First-principles data

We ran MGGAC on a S_N center (4-fold site) in monoclinic H3Li3N2 (Pm, No. 6) (substitution level 1/8) (remark: doubtful) and found that its total spin magnetic moment of the cell is 0.991 μB.

When Ga substituting for Ni (next to 4 Ni, 4 Pd and 4 Pt) in FePtPd2Ni4 (Pmmm) (1 in 16) is calculated with DFT (PBEsol) (remark: doubtful), the total spin magnetic moment of the cell is 24.68 μB.

We ran HSE06 hybrid DFT on a Li_i[0] center in trigonal Cl6HgInTl (P312, No. 149) (supercell size: 27 atoms) (remark: doubtful) and found that its total spin magnetic moment of the cell is 1 μB and its largest local spin magnetic moment μ_spin is 0.145 μB.

We ran r2SCAN meta-GGA on a Ba_Fr center in rhombohedral ClFr2H (R-3m, No. 166) (substitution level 1/14) (remark: doubtful: the moment doesn't fit the electron count, so bands are partly filled on this k-mesh) and found that its total spin magnetic moment of the cell is 0.750 μB and its largest local spin magnetic moment μ_spin is 0.016 μB.

We ran DFT (PBEsol) on a B_Ge center in kesterite copper zinc germanium sulfide (I-4, No. 82) (substitution level 1/4) (remark: doubtful: the moment doesn't fit the electron count, so bands are partly filled on this k-mesh) and found that its total spin magnetic moment of the cell is 0.573 μB and its largest local spin magnetic moment μ_spin is 0.060 μB.

When an Ir_Si center (site 1 of 2) in orthorhombic silica (SiO2) (Ibam, No. 72) (8.33% Ir substitution) is calculated with r2SCAN meta-GGA, the total spin magnetic moment of the cell is 1 μB and the largest local spin magnetic moment μ_spin is 0.473 μB.

We ran r2SCAN+rVV10 on a Sn_Ga center in monoclinic AlCaGaS4 (C2/c, No. 15) (substitution level 1/6) and found that its total spin magnetic moment of the cell is 1 μB and its largest local spin magnetic moment μ_spin is 0.184 μB.

We ran DFT (PBEsol) on a Rh_Zn center (site 3 of 3) in monoclinic Mo2O9Zn3 (P21/m, No. 11) (substitution level 1/6) and found that its total spin magnetic moment of the cell is 1 μB and its largest local spin magnetic moment μ_spin is 0.599 μB.